formula & space group & system & method & remark & result \\
\hline
C & Fd-3m & Mo on C's site, charge -1, spin 1/2, about D2d symmetry, nucleus: C with 4 C at 1.53 to 1.55 Å, 4.38 Å from the atom with the most spin, mean of 4 alike & DD-PBE0 on HSE06 geometries & - & isotropic ¹³C hyperfine coupling constant 2.70 MHz; ¹³C anisotropic hyperfine parameter b (A∥ = a + 2b) 0.25 MHz; atomic spin population (Voronoi partitioning) 0.001 electrons \\
2H-MoTe2 & P63/mmc & interstitial K & r2SCAN+rVV10 & - & shortest K–Te separation, defect charge +1 2.95 Å \\
hydroxylated anatase TiO2(001), with 4.7 terminal OH per nm² & - & reaction O-H* + Ti(C5Me5)(OMe)3 → O-Ti(C5Me5)(OMe)2* + MeOH (first ligand exchange), 1.28 nm² cell & r2SCAN+rVV10 & - & new Ti-O bond length in the product 2.02 Å \\
clean Si(100)-p(2×2) with buckled dimers & - & band of the rock of CH3 bonded to N (mixed with the bend of CH bonded to two C and Hf; antisymmetric N-C stretch of CH3 bonded to N; the 2nd highest in wavenumber of 3 such; 8 modes per cell) at the reacting site after the step HfCp(NMe2)3 → Hf(C5H5)(NMe2)2* + NMe2*, 1.2 nm² surface cell & rev-vdW-DF2 & the product may have lower forms & intensity-weighted band centre (harmonic) 1095 cm^-1 \\
near-interface V_O–N defect in the a-SiO$_{2}$/β-Ga$_{2}$O$_{3}$(-201) stack & - & 1.0 Å deep, β-Ga$_{2}$O$_{3}$ side of interface 1 & hybrid DFT (HSE06) & one site in one model; the defect moves or rebonds away from this site; this method missed its lab check & A$_{iso}$(17O) of the atom with the highest spin population, q = +3 -36.5 MHz \\
decomposition of adsorbed MoOCl$_{4}$ to adsorbed MoCl$_{4}$ and adsorbed O on silicon-terminated tetragonal MoSi$_{2}$(112) with 16.9 extra silicon atoms preadsorbed per square nanometer & - & supercell area of 1.24 nm² & optB88-vdW//rev-vdW-DF2 & the same calculation in rev-vdW-DF2 missed its lab check on clean surfaces' barriers; the layer has a lower arrangement that the search missed; the surface itself rearranges; counts from the reactant's rearranged layer; only an estimate, as no saddle converged & apparent activation barrier, referenced to the gas-phase reactant -2.74 eV \\
elementary step CH$_{3}$OH* → CH$_{3}$* + OH* over Rh(111) in the presence of 3.0 preadsorbed PF$_{3}$ species per nm² & - & supercell area of 1.01 nm² & r2SCAN+rVV10//rev-vdW-DF2 & the same calculation in rev-vdW-DF2 missed its lab check on clean surfaces' barriers; the slab's lower magnetic state isn't used & E$_{a}$ from the adsorbed reactant 1.93 eV; E$_{a}$,rev (from separately adsorbed products) 2.21 eV; apparent activation barrier, referenced to the gas-phase reactant 0.98 eV; change in apparent activation energy relative to the clean surface, both measured from the gas phase -0.12 eV \\
uncovered (110) face of molybdenum & - & C atom (bonded to 3 H and Al, and to Mo of the surface) of intact adsorbed AlMe2(OiPr), surface concentration Γ = 0.89 nm⁻² & r2SCAN ΔSCF on r2SCAN+rVV10 geometries & not checked against measurements; at best metastable, as a reacted form is lower & core-level C 1s binding-energy shift (relative to C bonded to 3 H and Al in gaseous AlMe2(OiPr), 1.95 Å from its heavy neighbour, after adding the adsorbate-free surface's work function) -1.47 eV; initial-state part of the C 1s shift (relative to C bonded to 3 H and Al in gaseous AlMe2(OiPr), 1.95 Å from its heavy neighbour, after adding the adsorbate-free surface's work function) 1.56 eV; final-state (screening) part of the C 1s shift (relative to C bonded to 3 H and Al in gaseous AlMe2(OiPr), 1.95 Å from its heavy neighbour, after adding the adsorbate-free surface's work function) -3.03 eV \\
W_2 cluster on α-cristobalite SiO$_{2}$(101) (4.9 Si-H/nm²) & - & lowest-lying isomer found, unreacted with the support & HSE06+D3(BJ)//r2SCAN+rVV10 & the same calculation in r2SCAN+rVV10 missed its lab check; rests on an intact structure that is metastable against reacting with the surface & −E$_{form}$ per atom of the adsorbed cluster, relative to isolated adatoms (positive = stable) 1.70 eV; detachment energy of one atom to an isolated adatom 3.39 eV; cohesive energy per atom of the adsorbed cluster, including its bonding to the surface, vs. free atoms (positive = bound) 2.22 eV \\
clean TiO$_{2}$-terminated (001) surface of tetragonal SrTiO$_{3}$ & - & etch step CHF3(g) → CHF2 (on 1 O and 1 Ti) + F (on 1 Ti) (CHF3 breaking its C-F bond), 1.21 nm² supercell & transition-state theory on RPBE//r2SCAN+rVV10 & not checked against measurements & log10 of the reaction rate per free site (s⁻¹) from the gas at 1 Torr and 25 °C -26.4; log10 of the reaction rate per free site (s⁻¹) from the gas at 1 Torr and 250 °C -14.5; log10 of the reaction rate per free site (s⁻¹) from the gas at 1 Torr and 600 °C -8.0 \\
Zr diffusion along the coincidence interface of Cu(111) with N-terminated TiN(111) & - & matched at 4:3 surface cells, rotated by 30°, TiN strained by -2.4% and -2.4% & DFT (r2SCAN) & this method missed its lab check; an idealized interface; may depend on the cell's width & E$_{m}$ of the Zr interstitial/interstitialcy along [-101] 1.54 eV; E$_{m}$ of the Zr interstitial/interstitialcy along [1-21] 1.54 eV \\
tetragonal P42/nmc HfO$_{2}$ with Y and P substituting 6.25% and 6.25% of the cations, respectively & - & zero external stress, random alloy modelled by one Hf$_{28}$Y$_{2}$P$_{2}$O$_{64}$ SQS & r2SCAN+rVV10 & the tetragonal cell is distorted, and is tetragonal only on average & mean Born effective charge on Y atoms 3.96 e; mean Born effective charge on Hf atoms 5.21 e; mean Born effective charge on P atoms 4.04 e; mean Born effective charge on O atoms -2.53 e \\
gas-phase DEA of the acetamidinate compound TaCl$_{4}$(Me-amd) to TaCl$_{4}$⁻ plus the neutral N,N'-dimethylacetamidinate radical & - & Me-amd: N,N'-dimethylacetamidinato & B2GP-PLYP-D3(BJ)//ωB97X-D3(BJ) & not checked against measurements; a ground state's spin is unsure & thermochemical threshold E$_{th}$(0 K) 2.69 eV \\
amorphous InZnO_x (In/Zn = 5/1) & - & In atom (bonded to 6 O at 2.07 to 2.33 Å), quenched sample no. 4, free of defects & DFT (r2SCAN) & such values missed their lab check, which had only other elements; a learned potential made the glass & C_Q (e²qQ/h) of ¹¹⁵In -178 MHz; electric field gradient asymmetry parameter 0.61 \\
amorphous GaZnO_x (Ga/Zn = 5/1) & - & Ga atom (bonded to 4 O; 3.07 Å from the defect) at interstitial H (charge +1; as a hydroxyl; nearest metals Ga at 2.3 Å, Ga at 2.4 Å, Ga at 2.7 Å, Ga at 2.9 Å and Ga at 3.1 Å) & DFT (r2SCAN) & such values missed their lab check; a learned potential made the glass & ⁷¹Ga C_Q 25.6 MHz; electric field gradient asymmetry parameter 0.23 \\
cubic scandium sesquioxide & Ia-3 & K dopant on a Sc site (K$_{Sc}$), Wyckoff 8a site, 6-fold coordinated by O, mean neighbour distance 2.12 Å & DD-RSH-CAM & - & shortest K–O separation, defect charge +2 2.43 Å; displacement of K from the lattice site in charge state +2 0.02 Å; shortest K–O separation, defect charge +1 2.45 Å; displacement of K from the lattice site in charge state +1 0.02 Å; shortest K–O separation, defect charge 0 2.44 Å; displacement of K from the lattice site in charge state 0 0.03 Å \\
a free-standing (010) film of 6 cation layers cut from polar orthorhombic (Pca21) HfO2 & - & polar axis c, with 2 NH3 taken up on each face per 26 Å² cell & r2SCAN+rVV10 & not checked against measurements & cation interlayer relaxation Δd_1,2 vs. bulk (counted from the surface inward, top and bottom averaged) -2.6 %; cation interlayer relaxation Δd_3,4 vs. bulk (counted from the surface inward, top and bottom averaged) -0.6 % \\
HfZrO4 & Pc & N on O's site next to Ta on Hf's site, polar orthorhombic phase, Hf and Zr in alternate (001) planes, charge -1, spin 1/2, on the O site with 2 Hf and 2 Zr at a mean 2.19 Å, about C1 symmetry, nucleus: Zr with 6 O at 2.07 to 2.28 Å and 1 N at 2.09 Å, 3.42 Å from the atom with the most spin & hybrid DFT (HSE06) & hardly checked against measurements for such a metal; the isotropic part is numerically unsure by about 3 MHz; the isotropic part lacks core polarization & ⁹¹Zr principal hyperfine coupling constant of smallest magnitude -6.67 MHz; A(⁹¹Zr) principal value (middle in magnitude) -8.16 MHz; largest-magnitude principal value of the ⁹¹Zr hyperfine tensor -8.81 MHz \\
β-trisilicon tetranitride & P6$_{3}$/m & Re dopant on a Si site (Re$_{Si}$) & DD-RSH-CAM & - & shortest Re–N separation, defect charge -3 1.66 Å; displacement of Re from the lattice site in charge state -3 0.87 Å \\
non-crystalline Al$_{2}$O$_{3}$ layer over a non-crystalline InGa$_{3}$Zn$_{2}$O$_{8}$ underlayer & - & O atom (bonded to 1 Al at 1.77 Å, 1 Ga at 1.88 Å and 1 Zn at 1.99 Å; bonded to the added Al; 1.5 Å into the amorphous InGa3Zn2O8 from the interface) at Al on Ga's site (charge 0; 2.1 Å into the amorphous InGa3Zn2O8 from the interface) in a stack & PBEsol ΔSCF on HSE06 geometries & atoms' shifts narrowly missed their lab check; one small model of the interface & E$_{B}$(O 1s, with defect) − E$_{B}$(O 1s, same atom without defect) 0.01 eV; initial-state part of the defect-induced O 1s BE shift (same atom, with vs. without the defect) -0.20 eV; final-state (screening) contribution to the O 1s binding energy shift relative to the same atom in the defect-free structure 0.21 eV \\
a-InGaZnO (In:Ga:Zn = 4:1:1) & - & In atom (with a share of the trapped electrons; neighbours O at 2.08, 2.10, 2.12 and 2.22 Å; nearest metal In at 2.99 Å; 1.99 Å from the defect) at an O vacancy with one H 2.5 Å away (charge -1; as H on metal; the missing O was bonded to 4 In; the metals nearest to the vacant site are In at 1.9 Å, In at 2.0 Å, In at 2.0 Å, In at 2.4 Å and In at 3.7 Å) & HSE06 ΔSCF on r2SCAN geometries & not checked against measurements; a learned potential made the glass; the structure isn't a minimum in HSE06; it may ionize in a larger cell; metals trap two of the electrons, and in HSE06 such forms are almost never as stable as charge +1; includes a lasting rearrangement of the glass; without the cell's charged background, about 0.2 eV higher per unit of positive charge & XPS chemical shift ΔE$_{b}$ of the In 3d level relative to its mean in the defect-free film -0.49 eV \\
CHC(O)O(ads) → CO$_{2}$(ads) + CH(ads) on Pt(111) & - & - & rev-vdW-DF2 & - & r‡(C–C), breaking bond 1.95 Å; imaginary frequency of the transition state (magnitude, rigid slab) 582 cm^-1; net Bader charge of the adsorbate at the transition state -0.46 e; ZPVE correction to the forward barrier height -0.09 eV \\
SiO$_{2}$ on (001) silicon under 1.5% in-plane biaxial compression & - & Si atom (bonded to 3 Si at 2.36 to 2.38 Å; 0.0 Å from the defect's centre; 0.5 Å into the Si from the interface) at a Si dangling bond (backed by three Si) (charge -1; 0.5 Å into the Si from the interface) in a stack & PBEsol ΔSCF on HSE06 geometries & atoms' shifts narrowly missed their lab check; one small model of the interface; the frozen core made Si's shifts 12% too large in test molecules & E$_{B}$(Si 2p, with defect) − E$_{B}$(Si 2p, same atom without defect) -1.28 eV; initial-state part of the defect-induced Si 2p BE shift (same atom, with vs. without the defect) -1.00 eV; final-state (screening) contribution to the Si 2p binding energy shift relative to the same atom in the defect-free structure -0.28 eV \\
Al(CH$_{3}$)$_{3}$* → Al(CH$_{3}$)$_{2}$* + CH$_{3}$* on the (110) face of NiAl, Al/Ni-terminated, with 1.2 iPr-amd nm⁻² preadsorbed & - & 1.64 nm² cell, iPr-amd: N,N'-diisopropylacetamidinate & harmonic transition-state theory on r2SCAN+rVV10//rev-vdW-DF2 & the same calculation in rev-vdW-DF2 missed its lab check on clean surfaces' barriers; the saddle has no imaginary mode on a rigid slab & common logarithm of the rate constant of the back reaction in s⁻¹ per site, at 300 °C and unit coverages 9.2 \\
ruthenium monosilicide & Pm-3m & Re interstitial defect (Re$_{i}$) & RPBE on r2SCAN geometries & not checked against measurements; it pushes an atom of Ru off its site & dissolution energy of Re, referenced to bulk Re 7.17 eV \\
monoclinic Hf$_{0.5}$Zr$_{0.5}$O$_{2}$, space group P21/c, doped with terbium (18.8% of cation sites) and containing 4.69% compensating oxygen vacancies & - & zero external stress, random alloy modelled by one Hf$_{13}$Zr$_{13}$Tb$_{6}$O$_{61}$ SQS & DFT-PBEsol & - & tr(ε^S)/3 (static, relative) 18.7; lowest principal static κ at fixed strain 16.5; ε$_{2}$^S (static, ε$_{1}$^S ≤ ε$_{2}$^S ≤ ε$_{3}$^S, principal values) 19.3; maximum principal value of the clamped static dielectric tensor (constant strain) 20.4 \\
hexagonal lanthanum sesquioxide & - & Sb dopant on a La site (Sb$_{La}$), charge +1, spin 1/2, about C3v symmetry, nucleus: O with 1 Sb at 1.99 Å and 3 La at 2.53 to 2.66 Å, 1.99 Å from the atom with the most spin, mean of 3 alike & hybrid DFT (HSE06) & this charge is never the stable one & net p-electron spin within the atom's projector augmented-wave sphere 0.135 electrons \\
(2,4-dimethylpentadienyl)(ethylcyclopentadienyl)ruthenium adsorbed on bare RuO2(110) & - & coverage 0.85 per nm², intact & vdW-DF2 & partly dissociated, with a bond stretched by over 18% & shortest bond from adsorbate C to surface O 1.44 Å \\
ordered Ga$_{0.875}$Al$_{0.125}$As & F-43m & Pt dopant on a Ga site (Pt$_{Ga}$), chemically ordered alloy, 4a site, 4 As neighbors, mean bond length 2.46 Å & hybrid DFT (HSE06) & - & maximum stable charge state 1 e \\
interstitial H near the interface of SiO2 on GaN(1-100) & - & 0.9 Å into the amorphous SiO2 from interface 2, bonded to 1 O at charge +1, bonded to 1 Si at charge -1 & HISS & one site in one model; shallow levels aren't counted; its depth differs with its charge & stable charge state at the VBM of GaN 1 e; equilibrium charge state with E$_{F}$ at the conduction band edge of GaN -1 e \\
H$_{3}$PO$_{4}$-mediated Si–N bond breaking with H$_{3}$O⁺ participation in the Si(NH$_{2}$)F$_{2}$-N(SiH$_{3}$)$_{2}$ cluster model of SiN_x in aqueous media & - & 3 additional explicit water molecules, 1 M preassociated etchant, associative pathway & PBE0-D3(BJ)/SMD//B3LYP-D4 & this method missed its lab check; in ωB97M-V/SMD it lies below a neighboring minimum, so is no barrier from that side & ΔG$_{TS4}$ relative to the sum of the isolated reactants (H transfer, T = 25 °C) -52.3 kJ mol⁻¹ \\
amorphous InGaO_x (In/Ga = 1/1) & - & In atom (with a share of the trapped electrons; neighbours O at 2.14, 2.22, 2.23, 2.25 and 2.42 Å; nearest metal Ga at 2.64 Å; 2.36 Å from the defect) at an O vacancy holding one H (charge -1; as H on metal; the missing O was bonded to 3 In and 1 Ga; nearest metals Ga at 1.5 Å, In at 2.4 Å, In at 2.4 Å, In at 2.5 Å and Ga at 3.6 Å) & HSE06 on r2SCAN geometries & such values missed their lab check, which had only other elements; a learned potential made the glass; it may ionize in a larger cell; metals trap two of the electrons, and in HSE06 such forms are almost never as stable as charge +1; the sign means little, as η is near 1 & C_Q (e²qQ/h) of ¹¹⁵In -380 MHz; electric field gradient asymmetry parameter 0.93 \\